| Crystal | System | Method | Remark | High-frequency dielectric constant along a | Electronic dielectric constant ε∞ along b | Optical permittivity ε∞ along c |
|---|---|---|---|---|---|---|
| perovskite-type CaTiO₃ in which tin replaces 7 of the titanium atoms in 8 formula units | unstressed P1̄ structure, one quasi-random configuration, a ≤ b ≤ c in pseudocubic notation | PBEsol | the same calculation in PBEsol on the r2SCAN+rVV10 structure missed its lab check | 4.51 | 4.56 | 4.54 |
| Hf-substituted rutile TiO₂ (3 Hf_Ti per 8-f.u. cell) | 1 SQS, σij = 0, SG Imm2, ideal rutile axes, a ≤ b | LDA | the same calculation in PBEsol on the r2SCAN+rVV10 structure missed its lab check | 6.02 | 6.02 | 7.08 |
| (Lu, Ta) co-doped anatase TiO₂ (1 Lu_Ti + 1 Ta_Ti in 8 f.u.) | lowest-energy config. found, stress σ = 0, s.g. P2, ideal anatase axes a ≤ b | PBEsol | the same calculation in PBEsol on the r2SCAN+rVV10 structure missed its lab check | 6.09 | 6.09 | 5.56 |
| Ruddlesden-Popper Ca2HfO4 | (001) film at +2% biaxial strain, space group Pbca, the ideal Ruddlesden-Popper cell's axes a ≤ b | PBEsol | the same calculation in PBEsol on the r2SCAN+rVV10 structure missed its lab check | 4.06 | 4.06 | 3.95 |
| a (111) superlattice of rock-salt SrO and BaO | 1 and 1 cation planes in turn, stress-free, space group R-3m, pseudocubic axes a ≤ b ≤ c | LDA | the same calculation in PBEsol on the r2SCAN+rVV10 structure missed its lab check | 4.14 | 4.14 | 4.14 |
| Si-substituted rutile TiO₂ (1 Si_Ti per 16-f.u. cell) | stress-free, space group Fmm2, the ideal rutile cell's axes a ≤ b | PBEsol | the same calculation in PBEsol on the r2SCAN+rVV10 structure missed its lab check | 6.95 | 6.95 | 8.38 |
| rutile TiO2 with 2 Al for Ti and 1 O vacancy in 16 formula units | lowest arrangement found, (100) film at -2% biaxial strain, space group Cm, the ideal rutile cell's axes | PBEsol | the same calculation in PBEsol on the r2SCAN+rVV10 structure missed its lab check; the rutile cell can't hold a distortion that may lower it | 6.25 | 6.01 | 7.62 |
| (In, W) co-doped rutile TiO₂ with 2 In and 1 W on Ti sites in 8 formula units | zero-stress geometry, most favorable configuration found, SG Imm2, directions from the ideal rutile cell, a ≤ b | LDA | the same calculation in PBEsol on the r2SCAN+rVV10 structure missed its lab check | 5.95 | 5.95 | 6.71 |
| (N, F) co-doped CaTiO₃ perovskite (1 N and 1 F on O sites per 8 f.u.) | most stable configuration found, fully relaxed, P1 symmetry, pseudocubic a ≤ b ≤ c | PBEsol on r²SCAN+rVV10 geometries | this method missed its lab check | 6.12 | 6.14 | 6.04 |
| perovskite-type SrHfO₃ in which calcium replaces 2 of the strontium atoms in 8 formula units | unstressed P21/m structure, one quasi-random configuration, a ≤ b ≤ c in pseudocubic notation | LDA | the same calculation in PBEsol on the r2SCAN+rVV10 structure missed its lab check | 4.44 | 4.46 | 4.50 |
| Ce-substituted rutile TiO₂ (1 Ce_Ti per 8-f.u. cell) | stress-free, space group Cm, the ideal rutile cell's axes a ≤ b | PBEsol | the same calculation in PBEsol on the r2SCAN+rVV10 structure missed its lab check | 6.45 | 6.45 | 7.95 |
| yttrium-doped TiO₂ anatase with interstitial hydrogen (2 Y in place of Ti and 2 H_int in 8 formula units) | lowest-energy config. found, stress σ = 0, s.g. P1, ideal anatase axes a ≤ b | PBEsol | the same calculation in PBEsol on the r2SCAN+rVV10 structure missed its lab check; the anatase cell is partly reconstructed | 6.03 | 5.22 | 5.52 |
| TiO₂:Al (rutile, 4 Al_Ti + 2 V_O in 12 f.u.) | one quasi-random cell, stress-free, space group Pm, the ideal rutile cell's axes a ≤ b | PBEsol on r²SCAN+rVV10 geometries | this method missed its lab check | 5.34 | 5.34 | 6.05 |
| TiO₂/SnO₂ superlattice (rutile phase, (001) stacking) | 7 and 1 cation planes in turn, stress-free, space group Pmna, the ideal rutile cell's axes a ≤ b | PBEsol | the same calculation in PBEsol on the r2SCAN+rVV10 structure missed its lab check | 6.68 | 6.68 | 7.94 |
| perovskite-type SrTiO₃ in which zirconium replaces 1 of the titanium atoms in 4 formula units | P1 phase, (001) film, biaxial strain of 0%, a ≤ b in pseudocubic notation | PBEsol | the same calculation in PBEsol on the r2SCAN+rVV10 structure missed its lab check; for one orientation of the dopants | 5.54 | 5.55 | 5.46 |
| TiO₂ in its rutile form | commensurately strained (111) film on MoO₂, C2/c structure, indexed on the ideal rutile cell with a ≤ b | PBEsol | the same calculation in PBEsol on the r2SCAN+rVV10 structure missed its lab check | 6.38 | 6.38 | 8.19 |